DFT results

| Formula | Case | Theory | Remark | Result |
|---|---|---|---|---|
| gas-phase ligand-exchange reaction TaCl5 + AlH3 → TaHCl4 + AlH2Cl | - | ωB97M-V//ωB97X-D3(BJ) | not checked against measurements | heat of reaction ΔH at 298 K -46.8 kJ mol⁻¹; ΔGr at 1 bar and 100 °C -57.5 kJ mol⁻¹; ΔGr at 1 bar and 200 °C -60.6 kJ mol⁻¹; ΔGr at 1 bar and 300 °C -63.6 kJ mol⁻¹; ΔGr at 1 bar and 400 °C -66.6 kJ mol⁻¹ |
| the gas-phase reaction WOCl4 + H2 → W(O)HCl3 + HCl | - | CCSD(T)//PBE0-D3(BJ) | not checked against measurements | heat of reaction at 298 K (ΔH, negative if exothermic) 63.8 kJ mol⁻¹ |
| gas-phase silylation Pt(CH3)3Cp + Si2H6 → Pt(SiH3)(CH3)2Cp + SiH3CH3 | - | PBE0-D3(BJ)//ωB97X-D3(BJ) | not checked against measurements | heat of reaction ΔH at 298 K -115.4 kJ mol⁻¹ |
| gas-phase reaction Ag(NEt2) → Ag(NHEt) + C2H4 | - | ωB97M-V//PBE0-D3(BJ) | not checked against measurements | heat of reaction at 298 K (ΔH, negative if exothermic) 83.2 kJ mol⁻¹; ΔGr at 298 K and 1 bar 33 kJ mol⁻¹; ΔGr at 500 K and 1 bar -2 kJ mol⁻¹; ΔGr at 700 K and 1 bar -36 kJ mol⁻¹ |
| the gas-phase reaction AlH(CH3)Cl → Al(CH3)Cl + H | - | ωB97M-V//PBE0-D3(BJ) | not checked against measurements | ΔH_rxn at 298 K 357.7 kJ mol⁻¹ |
| the gas-phase reaction SiMe(OMe)3 + NH3 → Si(NH2)(OMe)3 + CH4 | - | ωB97M-V//PBE0-D3(BJ) | - | heat of reaction at 298 K (ΔH, negative if exothermic) -64.8 kJ mol⁻¹; ΔGr at 298 K and 1 bar -62 kJ mol⁻¹; ΔGr at 500 K and 1 bar -60 kJ mol⁻¹; ΔGr at 700 K and 1 bar -58 kJ mol⁻¹ |
| gas-phase reaction GaBr3 + H2O → GaBr2(OH) + HBr | - | ωB97M-V//PBE0-D3(BJ) | not checked against measurements | heat of reaction at 298 K (ΔH, negative if exothermic) 61.0 kJ mol⁻¹; ΔGr at 298 K and 1 bar 58 kJ mol⁻¹; ΔGr at 500 K and 1 bar 55 kJ mol⁻¹; ΔGr at 700 K and 1 bar 51 kJ mol⁻¹ |
| gas-phase reaction AlH2(acac) → AlH(acac) + H | acac: acetylacetonate | rev-vdW-DF2//PBE0-D3(BJ) | not checked against measurements | ΔH_rxn at 298 K 342.9 kJ mol⁻¹ |
| gas-phase reaction BH2OCH(CH2N(CH3)2)(CH3) → BH2OCHCH2N(CH3)2 + CH3 | - | rev-vdW-DF2//PBE0-D3(BJ) | not checked against measurements | ΔH_rxn at 298 K 332.8 kJ mol⁻¹ |
| gas-phase reaction CH2F2 → CHF2 + H | - | ωB97M(2)//PBE0-D3(BJ) | not checked against measurements | ΔH_rxn at 298 K 423.9 kJ mol⁻¹ |
| gas-phase reaction AlH2(NEtMe) → AlH + HNEtMe | - | ωB97M(2)//PBE0-D3(BJ) | not checked against measurements | heat of reaction at 298 K (ΔH, negative if exothermic) 208.4 kJ mol⁻¹ |
| gas-phase reaction RuCpEt(CO)2 → RuCpH(CO)2 + C2H4 | - | ωB97M-V//PBE0-D3(BJ) | not checked against measurements | heat of reaction at 298 K (ΔH, negative if exothermic) 58.0 kJ mol⁻¹; ΔGr at 298 K and 1 bar 12 kJ mol⁻¹; ΔGr at 500 K and 1 bar -21 kJ mol⁻¹; ΔGr at 700 K and 1 bar -53 kJ mol⁻¹ |
| the gas-phase ligand exchange Al(CH3CH(CH3)O)(CH3)2 + SiH2Cl2 → Al(CH3CH(CH3)O)(CH3)Cl + SiH2ClCH3 | - | PBE0-D3(BJ)//ωB97X-D3(BJ) | not checked against measurements | heat of reaction ΔH at 298 K -80.7 kJ mol⁻¹ |
| gas-phase reaction AlH2(CH3) → AlH2 + CH3 | - | ωB97M-V//PBE0-D3(BJ) | not checked against measurements | ΔH_rxn at 298 K 354.3 kJ mol⁻¹ |
| gas-phase ligand-exchange reaction WO2Cl2 + Zn(C2H5)2 → WO2(C2H5)Cl + Zn(C2H5)Cl | - | r2SCAN-D4//ωB97X-D3(BJ) | not checked against measurements | heat of reaction ΔH at 298 K -48.9 kJ mol⁻¹ |
| the gas-phase ligand exchange IrCp(CO)2 + AlCl3 → IrCl(CO)2 + AlCpCl2 | - | PW6B95-D3(BJ)//ωB97X-D3(BJ) | not checked against measurements | heat of reaction ΔH at 298 K 140.3 kJ mol⁻¹ |
| gas-phase reaction Ni(tmeda)Cl2 → NiCl2 + tmeda | tmeda: tetramethylethylenediamine | r2SCAN-D4//PBE0-D3(BJ) | not checked against measurements | ΔH_rxn at 298 K 223.9 kJ mol⁻¹ |
| gas-phase reaction AlH2(Me-amd) → AlH + HMe-amd | HMe-amd: N,N'-dimethylacetamidine, Me-amd: N,N'-dimethylacetamidinate | ωB97M-V//PBE0-D3(BJ) | not checked against measurements | ΔH_rxn at 298 K 300.6 kJ mol⁻¹ |
| gas-phase reaction BiPh3 + NH3 → BiPh2(NH2) + C6H6 | - | CCSD(T)//PBE0-D3(BJ) | not checked against measurements | heat of reaction at 298 K (ΔH, negative if exothermic) 4.5 kJ mol⁻¹ |
| gas-phase reaction AlH2(Me-amd) → AlH2(CH3NC(CH3)NCH2) + H | Me-amd: N,N'-dimethylacetamidinate | r2SCAN+rVV10//PBE0-D3(BJ) | not checked against measurements | ΔH_rxn at 298 K 344.0 kJ mol⁻¹ |
| gas-phase reaction SiMe2(NMe2)2 + NH3 → SiMe(NH2)(NMe2)2 + CH4 | - | r2SCAN-D4//PBE0-D3(BJ) | - | heat of reaction at 298 K (ΔH, negative if exothermic) -67.6 kJ mol⁻¹ |
| SiH(CH3)3 + CH3OH → SiH(CH3)2(OCH3) + CH4 (gas-phase protonolysis) | - | PBE0-D3(BJ)//ωB97X-D3(BJ) | - | heat of reaction ΔH at 298 K -98.7 kJ mol⁻¹ |
| gas-phase ligand-exchange reaction Sn(CH3)4 + AlH3 → SnH(CH3)3 + AlH2(CH3) | - | PBE0-D3(BJ)//ωB97X-D3(BJ) | not checked against measurements | heat of reaction ΔH at 298 K -20.8 kJ mol⁻¹ |
| gas-phase reaction SiH3OCH(CH2N(CH3)2)(CH3) → SiH3OCH(CH2NCH3)(CH3) + CH3 | - | r2SCAN-D4//PBE0-D3(BJ) | not checked against measurements | ΔH_rxn at 298 K 290.1 kJ mol⁻¹ |
| gas-phase reaction Co(CH2CHCH2)(CO)3 → Co(CO)3 + CH2CHCH2 | - | r2SCAN-D4//PBE0-D3(BJ) | not checked against measurements | ΔH_rxn at 298 K 236.2 kJ mol⁻¹ |
| gas-phase reaction Al(CH3CH(CH2)CH3)2Cl → Al(CH3CH(CH2)CH3)2 + Cl | - | r2SCAN-D4//PBE0-D3(BJ) | not checked against measurements | ΔH_rxn at 298 K 507.3 kJ mol⁻¹ |
| the gas-phase ligand exchange Rh(acac)(cod) + SiH2Cl2 → Rh(cod)Cl + SiH2ClOC(CH3)(CHC(CH3)(O)) | acac: acetylacetonate, cod: 1,5-cyclooctadiene | ωB97M-V//ωB97X-D3(BJ) | not checked against measurements | heat of reaction ΔH at 298 K 65.5 kJ mol⁻¹; ΔGr at 1 bar and 100 °C 53.9 kJ mol⁻¹; ΔGr at 1 bar and 200 °C 50.7 kJ mol⁻¹; ΔGr at 1 bar and 300 °C 47.5 kJ mol⁻¹; ΔGr at 1 bar and 400 °C 44.2 kJ mol⁻¹ |
| gas-phase ligand-exchange reaction BCl3 + Al(C2H5)3 → BCl2CH2CH3 + Al(C2H5)2Cl | - | ωB97M-V//ωB97X-D3(BJ) | not checked against measurements | heat of reaction ΔH at 298 K -126.7 kJ mol⁻¹; ΔGr at 1 bar and 100 °C -131.4 kJ mol⁻¹; ΔGr at 1 bar and 200 °C -132.8 kJ mol⁻¹; ΔGr at 1 bar and 300 °C -134.2 kJ mol⁻¹; ΔGr at 1 bar and 400 °C -135.5 kJ mol⁻¹ |
| gas-phase reaction Cu(iPr-amd) → CuH + CH3CH(CH3)NC(CH3)NC(CH3)CH3 | iPr-amd: N,N'-diisopropylacetamidinate | optB88-vdW//PBE0-D3(BJ) | not checked against measurements | ΔH_rxn at 298 K 104.2 kJ mol⁻¹ |
| gas-phase reaction SiMe3(OMe) + NH3 → SiMe3(NH2) + MeOH | - | ωB97M-V//PBE0-D3(BJ) | not checked against measurements | heat of reaction at 298 K (ΔH, negative if exothermic) 50.4 kJ mol⁻¹; ΔGr at 298 K and 1 bar 45 kJ mol⁻¹; ΔGr at 500 K and 1 bar 40 kJ mol⁻¹; ΔGr at 700 K and 1 bar 35 kJ mol⁻¹ |
| gas-phase reaction CH3CH(CH3)NHCCH → CH3CHCH2 + CHCNH2 | - | rev-vdW-DF2//PBE0-D3(BJ) | not checked against measurements | ΔH_rxn at 298 K 78.3 kJ mol⁻¹ |
| gas-phase reaction CH3CCN(CH3)CH3 → CH3N(CH3)CCCH2 + H | - | PBE0-D3(BJ) | not checked against measurements | ΔH_rxn at 298 K 344.3 kJ mol⁻¹; reaction entropy ΔS at T = 298 K and p = 1 bar 117 J/(mol K) |